First-principles data

NaCuCl2 (sodium copper chloride) (space group P3m1) / GGA-PBE / unit-cell parameter a: 4.052 Å / c-axis length: 6.843 Å / theoretical density: 2.688 g/cc / mean nearest-neighbour (NN) spacing: 2.428 Å / Na–neighbour distance averaged over the 4 closest atoms: 2.633 Å
Al4P2AsSb (space group R3m), Si substituting for Sb, 1 in 4 / GGA-PBE / unit-cell parameter a: 4.013 Å / c-axis length: 39.95 Å / average nearest-neighbor distance at the 4-coordinate dopant site: 2.427 Å / volumetric strain based on volume per atom: -2.014 %
S1 Se1 Sn1 (space group Pmn21) / PBE+D3(BJ) / unit-cell parameter a: 3.750 Å / cell length b: 6.477 Å / c-axis length: 11.87 Å / theoretical density: 5.292 g/cc / mean nearest-neighbour (NN) spacing: 2.627 Å / average interlayer distance d: 5.935 Å
intermetallic PdPb2 (space group I4/mcm), point defect Ni_Pd, on 1 of 8 sublattice sites / GGA-PBE / unit-cell parameter a: 6.999 Å / c-axis length: 5.908 Å / average nearest-neighbor distance at the 10-coordinate dopant site: 2.945 Å / volumetric strain based on volume per atom: -0.969 %
orthorhombic silicon disulfide, point defect In_Si, on 1 of 16 sublattice sites / r²SCAN+D3(BJ) / unit-cell parameter a: 5.420 Å / cell length b: 9.736 Å / c-axis length: 5.582 Å / average nearest-neighbor distance at the 4-coordinate dopant site: 2.449 Å / volumetric strain based on volume per atom: 1.166 %
Ga2 N1 P1 (space group R3m), point defect S_N, on 1 of 7 sublattice sites / GGA-PBEsol / unit-cell parameter a: 3.588 Å / c-axis length: 17.51 Å / average nearest-neighbor distance at the 4-coordinate dopant site: 2.460 Å / volumetric strain based on volume per atom: 4.663 %
PtNiSi2 (platinum nickel silicide) (space group P4mm), point defect Ag_Pt, on 1 of 8 sublattice sites / r²SCAN / unit-cell parameter a: 3.290 Å / c-axis length: 4.864 Å / average nearest-neighbor distance at the 6-coordinate dopant site: 2.581 Å / volumetric strain based on volume per atom: 0.725 %
Cd3Hg2S4Se (space group Cm) / GGA-PBE / unit-cell parameter a: 7.360 Å / cell length b: 4.249 Å / c-axis length: 17.49 Å
alpha-trimanganese tetraoxide, point defect B_O, on 1 of 16 sublattice sites / GGA-PBE (remark: not the ground state) / unit-cell parameter a: 5.890 Å / c-axis length: 9.069 Å / average nearest-neighbor distance at the 3-coordinate dopant site: 2.024 Å / volumetric strain based on volume per atom: -3.409 %
cuprite copper(I) oxide, point defect Pd_Cu, on 1 of 32 sublattice sites / GGA-PBE / unit-cell parameter a: 4.307 Å / average nearest-neighbor distance at the 2-coordinate dopant site: 2.056 Å / volumetric strain based on volume per atom: 0.486 %
Si1 Sn1 (space group R-3m) / GGA-PBEsol / unit-cell parameter a: 4.178 Å / c-axis length: 21.20 Å
ruthenium aluminide (RuAl) (space group P4/mmm), (001) biaxial strain, ε∥ = -2.4% / GGA-PBEsol / unit-cell parameter a: 2.905 Å / c-axis length: 3.050 Å
MgZn2S3 (magnesium zinc sulfide) (space group R3m) / GGA-PBEsol / unit-cell parameter a: 3.851 Å / c-axis length: 28.45 Å
PdNi (space group R-3m), In substituting for Pd, 6.25% In / GGA-PBEsol / unit-cell parameter a: 2.660 Å / c-axis length: 12.56 Å / average nearest-neighbor distance at the 12-coordinate dopant site: 2.659 Å / volumetric strain based on volume per atom: 1.055 %
Mo1 S1 Te1 (space group Cm) / rVV10 / unit-cell parameter a: 13.94 Å / cell length b: 3.406 Å / c-axis length: 10.13 Å / theoretical density: 6.208 g/cc / mean nearest-neighbour (NN) spacing: 2.536 Å / cell angle beta (conventional cell): 121.5 °
Cs2NaAlCl6 (space group Fm-3m), Li substituting for Na, 1 in 4 / GGA-PBEsol / unit-cell parameter a: 10.15 Å / average nearest-neighbor distance at the 6-coordinate dopant site: 2.696 Å / volumetric strain based on volume per atom: -1.597 %